DFT results

* N-apatite (Gd₅Si₃O₁₂N): r2SCAN shear modulus 60 GPa, Young's modulus 155 GPa
* BeGeAs₂ (space group Pca2₁): r2SCAN shear modulus 58 GPa, Young's modulus 139 GPa
* InTaSe2 (space group P-6m2): r²SCAN+rVV10 shear modulus 25 GPa, Young's modulus 64 GPa
* yttrium aluminum telluride (YAl₃Te₆) (space group P-31c): r²SCAN+rVV10 shear modulus 8 GPa, Young's modulus 20 GPa
* Cs3ReO5 (space group Cmcm): r2SCAN shear modulus 15 GPa, Young's modulus 38 GPa
* NiAs-type MgS: r2SCAN shear modulus 49 GPa, Young's modulus 121 GPa
* ordered Cd₀.₅Zn₀.₅MnTe₂ (space group P-42m): r²SCAN+rVV10 shear modulus 15 GPa, Young's modulus 40 GPa
* intermetallic Sr₃Pd₁₅Bi₂ (space group P4/mmm): r2SCAN shear modulus 36 GPa, Young's modulus 97 GPa
* NaLiTlMgSbSe₄ (space group R3m): r2SCAN shear modulus 18 GPa, Young's modulus 46 GPa
* VBO₄ (space group I-4): r²SCAN+U+rVV10 shear modulus 26 GPa, Young's modulus 56 GPa
* potassium tungsten oxide (K₃W₄O₁₂) (space group Im-3m): r2SCAN shear modulus 142 GPa, Young's modulus 355 GPa
* CsBa₁₁Th₄Au₂₄Zn₈ (space group Cmmm): r2SCAN shear modulus 16 GPa, Young's modulus 43 GPa
* intermetallic Li₂Ru₄Ga₃ (space group I4/mmm): r²SCAN+rVV10 shear modulus 47 GPa, Young's modulus 118 GPa
* intermetallic Ta₆FeIr (space group Pm-3): r2SCAN shear modulus 113 GPa, Young's modulus 291 GPa
* BaZr₁₂C₉O₆ (space group C2/m): r2SCAN shear modulus 83 GPa, Young's modulus 208 GPa
* BaMn₃(P₂O₇)₂ (space group P2₁/c): r²SCAN+U shear modulus 42 GPa, Young's modulus 107 GPa